First-principles data

an optimally tuned hybrid (PBE-based, with a spin-orbit correction) run on chalcopyrite CuAlSe2 (space group I-42d) finished: computed E_g,dir − E_g,fund (OT hybrid functional) = 0.00 eV
r2SCAN run on Sr8Zr7MoO24 (space group P-1), (001) surface finished: surface energy = 1.24 J m-2
r2SCAN+rVV10 run on tetragonal AlHgCu2S4 (space group I-42m, no. 121) finished: modulus of elasticity in shear = 23 GPa, elastic modulus = 62 GPa
r2SCAN run on rhombohedral Al16Zr8C19F (space group R3m, no. 160), no spin finished: cell volume per atom = 12.1 Å³/atom